Calculated properties

## In2Ga4P3Sb3 [Pmm2], neutral Sb monovacancy (site 2 of 2), cell size N_atoms = 24
r2SCAN results
average outward displacement of the defect's nearest neighbors: -0.306 Å
largest displacement of a host atom: 0.598 Å

## MoSeS [P-3m1], neutral Mo-on-S antisite, under +3.6% of biaxial strain in the (0001) plane (on the ordered crystal's own axes), 24-atom cell
rev-vdW-DF2 results
average outward displacement of the defect's nearest neighbors: -0.198 Å

## Rb2MnTe2 [C2/c], neutral Rb monovacancy, cell size N_atoms = 30
PBEsol results
average outward displacement of the defect's nearest neighbors: 0.034 Å
largest displacement of a host atom: 0.205 Å

## FeAl2O4 [Fd-3m], neutral Al vacancy, 28-atom cell
PBEsol results
average outward displacement of the defect's nearest neighbors: 0.202 Å
largest displacement of a host atom: 0.259 Å

## SnSi2Ge3 [P3m1], neutral Si-on-Ge antisite (next to 4 Ge), 24-atom cell
PBEsol results
average outward displacement of the defect's nearest neighbors: -0.037 Å
largest displacement of a host atom: 0.044 Å

## LiRuN [P63mc], neutral Li-on-Ru antisite, biaxial ε_∥ = +1.6%, (0001) plane in the ordered lattice's basis, cell size 24 atoms
PBEsol results
average outward displacement of the defect's nearest neighbors: 0.136 Å
largest displacement of a host atom: 0.593 Å

## Cd3ZnSe2Te2 [P3m1], neutral Cd-on-Se antisite (next to 1 Cd and 3 Zn), 32-atom cell
r2SCAN results
average outward displacement of the defect's nearest neighbors: 0.148 Å
largest displacement of a host atom: 0.183 Å

## Sc3AlN4 [R-3m], neutral N vacancy (next to 6 Sc), 32-atom cell
r2SCAN results
average outward displacement of the defect's nearest neighbors: 0.057 Å
largest displacement of a host atom: 0.061 Å

## B1 ZnO, neutral Zn monovacancy, cell size N_atoms = 54
PBEsol results
average outward displacement of the defect's nearest neighbors: 0.132 Å
largest displacement of a host atom: 0.132 Å

## D03 Mn3Si, neutral Si-on-Mn antisite (next to 8 Mn), cell size N_atoms = 32
PBE results
remark: doubtful
average outward displacement of the defect's nearest neighbors: -0.028 Å
largest displacement of a host atom: 0.032 Å

## BaSrTi2O6 [P4mm], neutral Ti vacancy (site 1 of 2), 30-atom cell
PBEsol results
average outward displacement of the defect's nearest neighbors: 0.115 Å
largest displacement of a host atom: 0.168 Å

## VMoN2 [P63/mmc], neutral vanadium-on-Mo antisite, cell size N_atoms = 32
PBE results
average outward displacement of the defect's nearest neighbors: -0.033 Å
largest displacement of a host atom: 0.035 Å

## ThSiS [I4/mmm], neutral Th vacancy, 30-atom cell
r2SCAN results
average outward displacement of the defect's nearest neighbors: 0.053 Å
largest displacement of a host atom: 0.139 Å

## GaAlS3 [R3c], neutral Ga monovacancy, cell size N_atoms = 40
PBEsol results
average outward displacement of the defect's nearest neighbors: 0.020 Å
largest displacement of a host atom: 0.192 Å

## MgCaO2 [R-3m], neutral Mg vacancy, 28-atom cell
PBEsol results
average outward displacement of the defect's nearest neighbors: 0.201 Å
largest displacement of a host atom: 0.215 Å

## WMoCSi [P3m1], neutral Si monovacancy, cell size N_atoms = 36
PBEsol results
average outward displacement of the defect's nearest neighbors: -0.003 Å
largest displacement of a host atom: 0.112 Å